First-principles data

Calculations on a neutral Pt vacancy (next to 8 Pt and 4 Y) in YHfPt6 [P4/mmm] (32-atom cell) with r2SCAN meta-GGA yield a mean outward NN displacement Δr around the defect of -0.022 Å and a max. displacement of host atoms of 0.092 Å.

With r2SCAN meta-GGA, we obtain for a neutral Co vacancy (next to 4 Co, 2 Fe and 6 Ni) in Fe4Co3Ni3 [Pm] (40-atom cell) (remark: doubtful: the cells may differ in a second way, such as a distortion that only some of them made, so their differences needn't come from the stated change) a mean outward NN displacement Δr around the defect of -0.043 Å and a max. displacement of host atoms of 0.477 Å.

With r2SCAN meta-GGA, we obtain for neutral Ta on the Nb site (site 1 of 2) in tantalum niobium tungsten phosphide (TaNb2WP4) [Pmm2] (32 atoms per supercell) a mean outward NN displacement Δr around the defect of -0.003 Å and a max. displacement of host atoms of 0.004 Å.

With r2SCAN meta-GGA, we obtain for a neutral Ge vacancy in Mg2RhAl4Ge2 [C2/m] (36-atom cell) a mean outward NN displacement Δr around the defect of -0.075 Å and a max. displacement of host atoms of 0.211 Å.

With r2SCAN meta-GGA, we obtain for a neutral Zr vacancy defect (site 3 of 6) in Zr2CN [P3m1] (36 atoms per supercell) a mean outward NN displacement Δr around the defect of 0.143 Å and a max. displacement of host atoms of 0.161 Å.

With r2SCAN meta-GGA, we obtain for a neutral Ga vacancy defect in Ti-Rh-Pd-Ga compound TiRhPdGa [I-4m2] (32 atoms per supercell) a mean outward NN displacement Δr around the defect of -0.043 Å and a max. displacement of host atoms of 0.146 Å.

Calculations on a neutral U vacancy in UAuSb2 [P4/nmm] (32-atom cell) with DFT (PBEsol) yield a mean outward NN displacement Δr around the defect of -0.024 Å and a max. displacement of host atoms of 0.079 Å.

With r2SCAN meta-GGA, we obtain for a neutral Ba vacancy defect in barium iron nickel phosphide (BaFeNiP2) [C2] (30 atoms per supercell) a mean outward NN displacement Δr around the defect of -0.003 Å and a max. displacement of host atoms of 0.252 Å.

Calculations on a neutral Au vacancy (next to 6 In and 3 Sc) in ScAuIn [P-62m] (27-atom cell) with r2SCAN meta-GGA yield a mean outward NN displacement Δr around the defect of -0.101 Å and a max. displacement of host atoms of 0.343 Å.

Calculations on neutral Sc on the Rh site in scandium rhodium silicide (ScRh2Si) [I4/mmm] (32 atoms per supercell) with r2SCAN meta-GGA yield a mean outward NN displacement Δr around the defect of 0.063 Å and a max. displacement of host atoms of 0.183 Å.

Calculations on a neutral N vacancy (site 1 of 4) in Ti4Nb3N7 [C2/m] (42-atom cell) with r2SCAN meta-GGA yield a mean outward NN displacement Δr around the defect of -0.079 Å and a max. displacement of host atoms of 0.128 Å.

Calculations on a neutral Mg vacancy defect in Mg-Pt-Ga compound MgPt2Ga [I4/mmm] (32 atoms per supercell) with r2SCAN meta-GGA yield a mean outward NN displacement Δr around the defect of -0.057 Å and a max. displacement of host atoms of 0.143 Å.

With r2SCAN meta-GGA, we obtain for a neutral Mg vacancy defect (site 3 of 3) in magnesium antimonide (Mg7Sb) [P-6m2] (48 atoms per supercell) a mean outward NN displacement Δr around the defect of -0.035 Å and a max. displacement of host atoms of 0.090 Å.

With r2SCAN meta-GGA, we obtain for neutral Ta on the Nb site (site 2 of 4) in ordered Ta0.375Nb0.625P [Amm2] (32 atoms per supercell) a mean outward NN displacement Δr around the defect of -0.004 Å and a max. displacement of host atoms of 0.007 Å.

Calculations on a neutral Sb vacancy (site 1 of 3) in Ga2PSb [P1] (24-atom cell) with r2SCAN meta-GGA yield a mean outward NN displacement Δr around the defect of -0.175 Å and a max. displacement of host atoms of 0.613 Å.

With r2SCAN meta-GGA, we obtain for neutral Cu on the Ga site (3-fold site) in La-Cu-Ga compound La2Cu3Ga6 [P31m] (33 atoms per supercell) a mean outward NN displacement Δr around the defect of 0.042 Å and a max. displacement of host atoms of 0.070 Å.